Simulation summary

Calculations on an interstitial H atom in 2H-WSe2 (chemical potentials referenced to the elemental phases) with rev-vdW-DF2 with HSE06 band edges (remark: not checked against measurements) yield a formation energy ΔEf with the Fermi level at the center of the bandgap of 0.86 eV and a stable charge state q at midgap EF of 1 e.
With one-shot HSE06 on r²SCAN+rVV10 orbitals and geometries, we obtain for a free-standing HfO2 slab (parent phase: monoclinic P21/c, orientation: (111), cation layers: 5) (49 Å² surface cell, each side modified by 1 × (−3 O, +2 N)) (remark: not checked against measurements; the k-mesh can miss a band edge) an ionization energy averaged over both surfaces of 6.75 eV, a mean of the top- and bottom-surface EAs of 1.99 eV and a theoretical band gap (counting any surface states) of 4.8 eV.
Calculations on *MoO(OH)Cl2 → *MoOCl2 + *OH on the Si-terminated (110) facet of Mo3Si with optB88-vdW//rev-vdW-DF2 (remark: the same calculation in rev-vdW-DF2 missed its lab check) yield a reaction barrier measured from the adsorbed reactant of 0.41 eV.
Calculations on the surface reaction CH3C(CH3)NC(CH3)(O)O_ads → CH3C(CH3)NC(CH3)O_ads + O_ads on single-crystal Cu(111) with rev-vdW-DF2 (remark: this method missed its lab check) yield a reaction barrier measured from the adsorbed reactant of 0.28 eV.
With r²SCAN+rVV10, we obtain for a free-standing (01-12) film of 8 cation layers cut from α (corundum, R-3c) Al2O3 (indexed on a 4.8 × 4.8 × 13.0 Å cell, with 3 H2O taken up on each face per 24 Å² cell) (remark: not checked against measurements; some molecules are loosely bound and turn easily; sensitive to the arrangement of H; the k-mesh can miss a band edge) an ionization energy averaged over both surfaces of 6.07 eV, a mean of the top- and bottom-surface EAs of 0.80 eV and a theoretical band gap (counting any surface states) of 5.3 eV.
With r²SCAN, we obtain for Cl_O in amorphous In-Ga-Zn-O (In:Ga:Zn = 1:4:1) (original O-site coordination: Ga, Zn and In at 1.91, 1.92 and 2.44 Å, respectively) (remark: a learned potential made the glass; not checked against measurements; one site in one model) a ΔE for filling V_O with ½Cl2 (q = 0 → +1, EF = E_CBM, negative if favorable) of -2.77 eV and a ΔE for filling V_O with ½Cl2 (q = +2 → +1, EF = E_CBM, negative if favorable) of -2.13 eV.
Calculations on the process SeO2Cl2(g) + e⁻ → SeO2Cl⁺(g, rearranged) + Cl(g) + 2e⁻ with r²SCAN-D4//ωB97X-D3(BJ) (remark: not checked against measurements) yield a thermochemical threshold Eth(0 K) of 11.83 eV.
With r²SCAN+rVV10, we obtain for the reaction O-SiMe3* + O3 → O-SiMe2(OOOMe)* (oxidant's insertion; following O-H* + SiMe3(NMe2) → O-SiMe3* + HNMe2; the grafted Si is bonded to one O of the surface) on α-cristobalite SiO2(101) with 4.9 single silanols per nm² (1.63 nm² cell) a Bader atomic charge Q(Si) of the reacting atom in the transition-state structure of 3.00 e and a Bader atomic charge Q(C) of the reacting atom in the transition-state structure of -0.37 e.
Calculations on the reaction Si-O + HF → Si-F + H-O of one molecule with one Si-O bond in amorphous-phase Hf2Si2O5N2 (at one 1.6 Å bond picked for a low transition state, with the attacked Si bonded to 3 O and 1 N, and the leaving O to 1 Si and 1 Hf at an angle of 137° to the bond) with PBE0-D3(BJ) on r²SCAN+rVV10 geometries (remark: a learned potential made the glass) yield a theoretical band gap at Γ of the host cell before the molecule is added of 4.96 eV and a theoretical HOMO–LUMO gap of the reactant-complex cell at Γ of 4.98 eV.
With HSE, we obtain for Al4Ba7Ge9 (Fmm2) (r2SCAN-optimized geometry with lattice parameters c < a < b) a (ρ₀λ)_a, constant mean free path of 123 ×10⁻¹⁶ Ω m², a (ρ₀λ)_b, constant mean free path of 103 ×10⁻¹⁶ Ω m², a c-axis ρ₀λ figure of merit in the constant-mean-free-path approximation of 33.3 ×10⁻¹⁶ Ω m² and a ρλ product (constant mean free path, from the direction-averaged conductivity) of 62.7 ×10⁻¹⁶ Ω m².
Calculations on a surface N atom (bonded to 3 Al, and to Hf of the adsorbate; level with the adsorbate-free surface's top heavy atom; one of 2 alike) beside intact adsorbed HfCl4 on clean (10-10) surface of AlN (surface coverage 1.08 nm⁻²) with r²SCAN+rVV10 yield a minimum N–Al bond length of 1.88 Å, a largest bond length d(N–Al) of 1.94 Å and a N–Hf(ads) bond length of 2.08 Å.
Calculations on Gd–Sc co-doped polar o-phase ZrO2 (Pca2_1) with Gd on 6.25% and Sc on 6.25% of cation sites, compensated by vacancies on 3.12% of O sites (unstressed, one Zr28Gd2Sc2O62 special quasi-random structure, single-domain, long axis labelled 1, positive 3 along the polarization relative to the fluorite parent phase) with LDA (remark: not checked against measurements; a more distorted form of the stress-free polar phase is lower) yield a stiffness coefficient C44 of 68 GPa, a stiffness coefficient C55 of 67 GPa and a stiffness coefficient C66 of 96 GPa.
Calculations on substitutional F on the O site paired with an interstitial F atom in cubic In2O3 (charge +1, spin 1/2, about C1 symmetry, nucleus: In with 6 O at 2.09 to 2.22 Å, 2.09 Å from the atom with the most spin) with r²SCAN on HSE06 geometries yield a CQ(¹¹⁵In) of 185 MHz and a site spin magnetisation (Voronoi-cell integration) of -0.004 electrons.
With r²SCAN ΔSCF on r²SCAN+rVV10 geometries, we obtain for a Ta atom (bonded to 5 F and H) of intact adsorbed TaF5 on hydrogen-passivated Si(100)-2×1 surface with a single H on every dimer atom (surface coverage 0.85 nm⁻²) (remark: not checked against measurements; less sure, as electrons probably drifted into a level that the hole pulls down; less sure for a transition metal in a compound) an EB(Ta 4f7/2) − EB(Ta 4f7/2 of Ta bonded to 5 F in gas-phase TaF5) of -2.72 eV and a final-state term of ΔBE(Ta 4f7/2) vs. gas-phase TaF5 (reference Ta bonded to 5 F) of -2.15 eV.
Calculations on a regular Si-Si bond near the interface of nitrided SiO2 on Si(001) (1.2 Å into the Si from interface 1, total charge 0, reaction: Si-Si + H2S → Si-SH + H-Si) with RPBE + transition-state theory with a kT/h prefactor (remark: one path at one site in one model; not checked against measurements) yield an order of magnitude, log10(k/s⁻¹), of the forward rate with zero-point vibrational energy correction at 125 °C of -14.4, an order of magnitude, log10(k/s⁻¹), of the forward rate with zero-point vibrational energy correction at 400 °C of -3.0, a log10(k_reverse [s⁻¹]) at 125 °C, incl. ZPE of 1.5 and a log10(k_reverse [s⁻¹]) at 400 °C, incl. ZPE of 6.4.
With r²SCAN, we obtain for C-segregated Ir(111)/wz-AlN(000-1) coincidence interface, N-terminated (interfacial solute density of one atom per 0.77 nm², 4:3 surface cells in coincidence at 30°, AlN side strained by 1% and 1%) (remark: this method missed its lab check; an idealized interface, with no sites tried inside the AlN; includes a transfer of charge that parted faces wouldn't have) a free-surface minus interface segregation energy per solute atom (Rice-Wang, negative = embrittling), with the solute on the AlN fracture surface of -1.78 eV and a shift in the work of separation per unit interface area due to segregation, for cleavage leaving the solute on AlN of -0.37 J/m2.
With ωB97M-V//ωB97X-D3(BJ), we obtain for the gas-phase dissociation Mg(NH2)(NEtMe) → Mg(NEtMe) + NH2 (remark: not checked against measurements) a bond dissociation energy (BDE) at 0 K of 3.70 eV.
Calculations on Al(CH3)3* dissociation into Al(CH3)2* and CH3* on Rh(111) with harmonic transition-state theory on rev-vdW-DF2 (remark: this method missed its lab check on barriers) yield a 200 °C forward rate constant, log10(k/s⁻¹) of 12.2, a 300 °C forward rate constant, log10(k/s⁻¹) of 12.2, a 400 °C forward rate constant, log10(k/s⁻¹) of 12.2, a log10 of the backward rate constant in site⁻¹ s⁻¹ at 300 °C and unit coverages of 9.6 and a log10 of the fraction of gas-phase collisions with the surface that lead to reaction at 300 °C of 0.0.
Calculations on one NO molecule in amorphous Si46N32C26H28 (SiCN:H, [H] = 21 at.%) with rev-vdW-DF2 on r²SCAN+rVV10 geometries (remark: not checked against measurements; the glass is a bond-switching model; the search can miss sites where the gas takes an electron or reacts; for the intact gas, which may also react with the glass; in some cells the gas is partly an ion, which semilocal DFT favours, or another electronic state may be lower) yield a median over 5 cells of the minimum solution energy (relative to the free gas, negative if bound) of -0.36 eV.
With RPBE ΔSCF on r²SCAN+rVV10 geometries, we obtain for a C atom (bonded to 2 H and 2 C; one of 2 alike) of intact adsorbed Ru(EtCp)2 on bare Mo(110) surface (surface coverage 0.89 nm⁻²) (remark: not checked against measurements; partly dissociated, with a bond stretched by over 18%) a core-level C 1s binding-energy shift (relative to C bonded to 2 H and 2 C in gaseous Ru(EtCp)2, after adding the adsorbate-free surface's work function) of -0.45 eV.
Calculations on the gas-phase reaction SiMe(NMe2)3 + NH3 → SiMe(NH2)(NMe2)2 + HNMe2 with ωB97M(2)//PBE0-D3(BJ) (remark: not checked against measurements) yield an enthalpy of reaction at 298 K of 5.5 kJ mol⁻¹.
Calculations on the dissociation of adsorbed WHO2Cl into adsorbed WO2Cl and H on W(110) with harmonic transition-state theory on optB88-vdW//rev-vdW-DF2 (remark: the same calculation in rev-vdW-DF2 missed its lab check on barriers) yield a 200 °C forward rate constant, log10(k/s⁻¹) of 12.8, a 300 °C forward rate constant, log10(k/s⁻¹) of 13.0, a 400 °C forward rate constant, log10(k/s⁻¹) of 13.0 and a log10 of the backward rate constant in site⁻¹ s⁻¹ at 300 °C and unit coverages of 8.4.
Calculations on an O atom (bonded to 1 In and 3 Zn; 2.94 Å from the defect) at an O vacancy (charge 0; the missing O was bonded to 1 In and 3 Zn; nearest metals Zn at 1.8 Å, Zn at 1.8 Å, Zn at 1.8 Å, In at 2.2 Å and Zn at 3.1 Å) in amorphous In-Zn oxide (In:Zn = 1:3) with r²SCAN (remark: not checked against measurements; a learned potential made the glass; includes a lasting rearrangement of the glass; with the core hole its sign may differ) yield an initial-state chemical shift of the O 1s binding energy from its mean in the defect-free film of 0.19 eV and an initial-state contribution to the O 1s binding energy shift, referenced to the same atom with no defect present of -0.03 eV.
Calculations on W interstitial in a-Ta40W35Si25 (inserted into the largest voids, then relaxed, average over sites) with r²SCAN (remark: this method missed its lab check; a learned potential made the glass; some hops end in hardly any well; other atoms move most in some hops; the glass settled further at some sites; single hops understate the barrier to diffusion) yield a lowest single-hop migration barrier of 1.26 eV and an E_sol(TS) of the lowest-barrier hop, ref. bulk W of 2.73 eV.